Calculated properties

compound & system & theory & remark & k$_{iz}$ (Maxwellian, T$_e$ = 2 eV) [m³/s] & k$_{iz}$ (Maxwellian, T$_e$ = 3 eV) [m³/s] & k$_{iz}$ (Maxwellian, T$_e$ = 5 eV) [m³/s] & k$_{iz}$ (Maxwellian, T$_e$ = 10 eV) [m³/s] \\
\hline
gaseous TeHBr & name: bromohydridotellurium & binary-encounter-Bethe (BEB) theory on Hartree-Fock orbitals with an ωB97M-V threshold & not checked against measurements & 5.4e-16 & 3.7e-15 & 2e-14 & 8.6e-14 \\
gaseous Ru(OH)4 & name: tetrahydroxoruthenium & binary-encounter-Bethe (BEB) theory on Hartree-Fock orbitals with an ωB97M-V threshold & not checked against measurements; Hartree-Fock's electronic state may differ from DFT's & 1.5e-16 & 1.3e-15 & 1e-14 & 6.2e-14 \\
gaseous Ti(NEtMe)4 & name: tetrakis(ethylmethylamido)titanium & binary-encounter-Bethe (BEB) theory on Hartree-Fock orbitals with an ωB97M-V threshold & not checked against measurements; Hartree-Fock's electronic state may differ from DFT's & 1.7e-15 & 1.1e-14 & 6e-14 & 3.1e-13 \\
gaseous VO & name: vanadium monoxide & binary-encounter-Bethe (BEB) theory on Hartree-Fock orbitals with an ωB97M-V threshold & not checked against measurements; Hartree-Fock's electronic state may differ from DFT's & 6.4e-16 & 3e-15 & 1.3e-14 & 4.8e-14 \\
gaseous TiCl3(OAc) & name: (acetato)trichlorotitanium & binary-encounter-Bethe (BEB) theory on Hartree-Fock orbitals with an ωB97M-V threshold & not checked against measurements; Hartree-Fock's electronic state may differ from DFT's & 1.9e-16 & 2.1e-15 & 1.7e-14 & 1.1e-13 \\
gaseous ZrF3(OH) & name: trifluoro(hydroxo)zirconium & binary-encounter-Bethe (BEB) theory on Hartree-Fock orbitals with an ωB97M-V threshold & not checked against measurements; Hartree-Fock's electronic state may differ from DFT's & 3.1e-17 & 4.3e-16 & 4.4e-15 & 3.3e-14 \\
gaseous HfEtCl3 & name: trichloro(ethyl)hafnium & binary-encounter-Bethe (BEB) theory on Hartree-Fock orbitals with an ωB97M-V threshold & not checked against measurements; Hartree-Fock's electronic state may differ from DFT's & 2.7e-16 & 2.7e-15 & 2.1e-14 & 1.2e-13 \\
gaseous TiO(OH)2 & name: dihydroxooxotitanium & binary-encounter-Bethe (BEB) theory on Hartree-Fock orbitals with an ωB97M-V threshold & not checked against measurements; its ionization threshold is unsure; Hartree-Fock's electronic state may differ from DFT's & 9.2e-17 & 9.8e-16 & 7.8e-15 & 4.7e-14 \\
gaseous TiCpBr & name: bromo(cyclopentadienyl)titanium & binary-encounter-Bethe (BEB) theory on Hartree-Fock orbitals with an ωB97M-V threshold & not checked against measurements; Hartree-Fock's electronic state may differ from DFT's & 8.8e-16 & 5.7e-15 & 3.1e-14 & 1.4e-13 \\
gaseous InH3(OMe2) & name: (dimethyl ether)trihydridoindium & binary-encounter-Bethe (BEB) theory on Hartree-Fock orbitals with an ωB97M-V threshold & not checked against measurements & 3.9e-16 & 2.9e-15 & 1.7e-14 & 8.6e-14 \\
gaseous GaMe3(OMe2) & name: (dimethyl ether)trimethylgallium & binary-encounter-Bethe (BEB) theory on Hartree-Fock orbitals with an ωB97M-V threshold & not checked against measurements & 5.5e-16 & 4e-15 & 2.5e-14 & 1.3e-13 \\
gaseous SiMeI3 & name: triiodo(methyl)silane & binary-encounter-Bethe (BEB) theory on Hartree-Fock orbitals with an ωB97M-V threshold & not checked against measurements & 9.1e-16 & 6.9e-15 & 4e-14 & 1.8e-13 \\
gaseous SnFCl2 & name: dichlorofluorotin & binary-encounter-Bethe (BEB) theory on Hartree-Fock orbitals with an ωB97M-V threshold & not checked against measurements & 1.5e-16 & 1.5e-15 & 1.1e-14 & 6.5e-14 \\
gaseous ReBr5 & name: rhenium pentabromide & binary-encounter-Bethe (BEB) theory on Hartree-Fock orbitals with an ωB97M-V threshold & not checked against measurements; its ionization threshold is unsure; Hartree-Fock's electronic state may differ from DFT's & 8.3e-16 & 6.4e-15 & 3.9e-14 & 1.9e-13 \\
gaseous Co(OMe) & name: methoxocobalt & binary-encounter-Bethe (BEB) theory on Hartree-Fock orbitals with an ωB97M-V threshold & not checked against measurements; its ionization threshold is unsure; Hartree-Fock's electronic state may differ from DFT's; a ground state's spin is unsure; spin-contaminated & 4.9e-16 & 2.7e-15 & 1.3e-14 & 5.7e-14 \\
gaseous SiMe2(OMe) & name: methoxodimethylsilicon & binary-encounter-Bethe (BEB) theory on Hartree-Fock orbitals with an ωB97M-V threshold & not checked against measurements & 6.3e-16 & 3.5e-15 & 1.9e-14 & 9.2e-14 \\
gaseous Si(nPr) & name: propylsilicon & binary-encounter-Bethe (BEB) theory on Hartree-Fock orbitals with an ωB97M-V threshold & not checked against measurements & 1.1e-15 & 5.6e-15 & 2.5e-14 & 1e-13 \\
gaseous SiCl & name: chlorosilylidyne radical & binary-encounter-Bethe (BEB) theory on Hartree-Fock orbitals with an ωB97M-V threshold & not checked against measurements & 6.8e-16 & 3.5e-15 & 1.6e-14 & 6.5e-14 \\
gaseous GaH3(SMe2) & name: (dimethyl sulfide)trihydridogallium & binary-encounter-Bethe (BEB) theory on Hartree-Fock orbitals with an ωB97M-V threshold & not checked against measurements & 3.7e-16 & 3e-15 & 1.9e-14 & 9.5e-14 \\
gaseous F3NO & name: trifluoramine oxide & binary-encounter-Bethe (BEB) theory on Hartree-Fock orbitals with an ωB97M-V threshold & not checked against measurements & 1.1e-17 & 1.8e-16 & 2.1e-15 & 1.9e-14 \\
gaseous InCl2(NMe3) & name: dichloro(trimethylamine)indium & binary-encounter-Bethe (BEB) theory on Hartree-Fock orbitals with an ωB97M-V threshold & not checked against measurements & 6e-16 & 4.3e-15 & 2.7e-14 & 1.4e-13 \\
gaseous GeClI3 & name: chlorotriiodogermane & binary-encounter-Bethe (BEB) theory on Hartree-Fock orbitals with an ωB97M-V threshold & not checked against measurements & 7.8e-16 & 6.2e-15 & 3.8e-14 & 1.7e-13 \\
gaseous TeH(SMe) & name: hydrido(methanethiolato)tellurium & binary-encounter-Bethe (BEB) theory on Hartree-Fock orbitals with an ωB97M-V threshold & not checked against measurements & 7.3e-16 & 4.7e-15 & 2.5e-14 & 1.1e-13 \\
gaseous AlCl2(dmp) & name: dichloro(3-dimethylaminopropyl)aluminium & binary-encounter-Bethe (BEB) theory on Hartree-Fock orbitals with an ωB97M-V threshold & not checked against measurements & 4.2e-16 & 3.8e-15 & 2.8e-14 & 1.5e-13 \\